Task: estimate the HSE06 hybrid DFT result for near-interface H interstitial in the nitrided SiO₂/4H-SiC(112̄0) stack (depth 3.7 Å on the 4H-SiC side of interface 1, 1-C/1-Si bonded at q = +1, 3-fold Si bonded at q = -1) (remark: one site in one model; this method missed its lab check).
Answer: effective correlation energy U (charge 0) -1.23 eV

Task: estimate the HSE06 hybrid DFT result for substitutional indium (In_Hf) near the interface in an amorphous HfO₂-on-In₃GaZn₂O₈ stack, both layers amorphous (a-HfO₂ side, 2.1 Å from interface 2, site with 7 O nearest neighbors) (remark: one site in one model; involves a charge at which the stack's own anions bond to each other; this method missed its lab check).
Answer: effective correlation energy U (charge 0) -0.96 eV

Task: estimate the HISS result for a silicon monovacancy near the interface of HfSiO₄ with the (001) face of silicon (0.4 Å into the Si from interface 1, the upper (001) face of Si against HfSiO4, at a site bonded to 2 O + 2 Si) (remark: one site in one model; includes a wider rearrangement of the stack; not converged with the cell's size; the same calculation in HSE06 missed its lab check).
Answer: effective correlation energy U (charge -1) -0.53 eV

Q: What does HSE06 hybrid DFT give for substitutional nitrogen (N_O) near the interface in an amorphous Al₂O₃-on-InGaZnO₄ stack, both layers amorphous (a-Al₂O₃ side, 1.4 Å from interface 2, site with 3 Al nearest neighbors) (remark: one site in one model; not converged with the cell's size; this method missed its lab check)?
A: The effective correlation energy U (charge +1) is -0.39 eV.

Q: What does HSE06 hybrid DFT give for O interstitial near the amorphous Al₂O₃/amorphous InGaZn₄O₇ interface (6.7 Å from interface 1 on the amorphous InGaZn₄O₇ side, 2 O neighbours at q = +2, 1 Ga, 1 In and 2 Zn neighbours at q = -2) (remark: one site in one model; this method missed its lab check)?
A: The effective correlation energy U (charge +1) is -0.07 eV, the effective correlation energy U (charge 0) is 1.25 eV and the effective correlation energy U (charge -1) is -1.10 eV.

Q: What does HSE06 hybrid DFT give for O interstitial near the amorphous HfO₂/amorphous InGaZn₄O₇ interface (0.3 Å from interface 2 on the amorphous HfO₂ side, 1 O neighbours at q = +2, 1 Hf, 1 In and 1 Zn neighbours at q = -2) (remark: one site in one model; includes a wider rearrangement of the stack; the defect moves or rebonds away from this site; not converged with the cell's size; its depth differs with its charge; this method missed its lab check)?
A: The effective correlation energy U (charge +1) is 0.97 eV and the effective correlation energy U (charge 0) is 0.66 eV.

Q: What does r2SCAN meta-GGA give for interstitial O near the amorphous Al₂O₃/β-Ga₂O₃(2̄01) interface (0.7 Å into the β-Ga2O3 from interface 1, bonded to 3 Ga at charge +1, bonded to 3 Ga at charge -2) (remark: one site in one model; the defect moves or rebonds away from this site; its depth differs with its charge; the same calculation in HSE06 missed its lab check)?
A: The effective correlation energy U (charge 0) is 2.13 eV.

Q: What does HSE06 hybrid DFT give for the molecular O₂ interstitial defect in amorphous GaZnO (Ga/Zn = 1/1) (averaged over void-adjacent sites) (remark: a learned potential made the glass; not checked against measurements, and a related check on crystals missed)?
A: The effective correlation energy U is 0.06 eV.

Q: What does TASK give for a Si vacancy near the SiO₂/Si₀.₇₅Ge₀.₂₅(110) interface (Si₀.₇₅Ge₀.₂₅ strained to Si) (depth in Si₀.₇₅Ge₀.₂₅ = 6.5 Å relative to interface 2, first-shell neighbours 2×Ge, 2×Si) (remark: one site in one model; the same calculation in HSE06 missed its lab check)?
A: The effective correlation energy U (charge +1) is 0.16 eV and the effective correlation energy U (charge 0) is 0.87 eV.

Task: estimate the TASK result for Zr replacing Si near the interface of (100)-oriented orthorhombic Hf₀.₅Zr₀.₅O₂ on amorphous SiO₂ (a-SiO₂ side, 1.1 Å from interface 1, site with 4 O nearest neighbors) (remark: one site in one model; the same calculation in HSE06 missed its lab check).
Answer: effective correlation energy U (charge 0) 4.97 eV

Task: estimate the TASK result for O interstitial near the amorphous La₂O₃/amorphous SiO₂ interface (at a depth of 5.3 Å in amorphous La₂O₃ from interface 1, bonded to 3 La + 1 O for q = +2 and to 4 La for q = -2) (remark: one site in one model; includes a wider rearrangement of the stack; the defect moves or rebonds away from this site; the same calculation in HSE06 missed its lab check).
Answer: effective correlation energy U (charge -1) -0.77 eV

Q: What does HSE06 hybrid DFT give for H interstitial near the HfO₂–Ge(001) interface (0.1 Å into the Ge from interface 2, the lower (001) face of Ge against HfO2, bonded to 1 O at charge +1, bonded to 1 O at charge -1) (remark: one site in one model; includes a wider rearrangement of the stack; the H stays a proton, with its electrons on the stack's own atoms; its depth differs with its charge; this method missed its lab check)?
A: The effective correlation energy U (charge 0) is -1.91 eV.